Computed values

| Compound | System | Method | Remark | Computed lowest maj.-spin in-gap IB mean energy, E − E_VBM [eV] | Computed lower edge of the lowest majority-spin in-gap impurity band relative to the VBM [eV] | Computed maximum energy of the lowest majority-spin defect band in the gap above the valence band edge [eV] | Electron filling of the lowest-lying majority-spin impurity band within the bandgap [%] | O site-projected fraction of the lowest majority-channel impurity band in the gap [%] | O-neighbor weight of the lowest impurity band in the majority-spin gap [%] |
|---|---|---|---|---|---|---|---|---|---|
| AlSb (F-43m) with O replacing 1.56% of the Sb atoms (2.7×10²⁰ cm⁻³) | periodic array of neutral dopants, at the undoped r2SCAN+rVV10 lattice, site symmetry 3m, no spin-orbit coupling | LAK on r2SCAN geometries | not checked against measurements | 0.28 | 0.11 | 0.33 | 100 | 6 | 26 |